Computed values

* Zr2SnPtSe8 (No. 156), (0001) in-plane biaxial strain of +3%: rVV10 softest optical mode frequency at q = 0 (negative if unstable) 16.66 cm-1
* PbZn3Se2Te2 (R3m): r2SCAN directional harmonic mean hole mass ⟨1/m_h*⟩⁻¹ 0.395 m₀
* ZrVAl2 (No. 123), keeping the TiVAl2 lattice: WC calculated bandgap energy 0.00 eV
* RuPdZnGa (No. 47): HISS near-Fermi-level density of states (DOS, window half-width ≈ 0.2 eV) 0.219 states/eV per atom, mean Fermi speed 8.410 10⁵ m/s
* VNi (No. 65): HSE06 (remark: doubtful: it relaxed to a cell whose proportions differ from the given one's by over 8%) volume 11.7 A^3/atom
* ordered ZrS1.75Te0.25 (No. 160): r2SCAN formation enthalpy -1.71 eV atom⁻¹
* CuNb2Sb3 (No. 115): PBEsol near-Fermi-level density of states (DOS, window half-width ≈ 0.2 eV) 0.580 states/eV per atom, G_VRH 82.42 GPa, Hill-averaged Young's modulus 205.4 GPa, second-order elastic constant C11 207.3 GPa, second-order elastic constant C12 107.0 GPa, second-order elastic constant C13 84.90 GPa
* Cu2CdSnTe3S (No. 8): HISS directional harmonic mean hole mass ⟨1/m_h*⟩⁻¹ 0.279 m₀, enthalpy of mixing ΔH_mix from the I-42m end members Cu2CdSnTe4 and Cu2CdSnS4 22.82 meV atom⁻¹
* SrMgCuZn (R3m): WC volume 23.4 A^3/atom
* SrIn2P2 (No. 166): PET-OMat-S+D3(BJ) (machine-learned potential) bulk modulus B 55 GPa
* ordered Sr0.5Ca0.5HfO3 (No. 44): PBEsol (remark: doubtful: two programs disagree under PBEsol) softest optical mode frequency at q = 0 (negative if unstable) 29.35 cm-1
* Mg4LaY (No. 216): r2SCAN volume 27.1 A^3/atom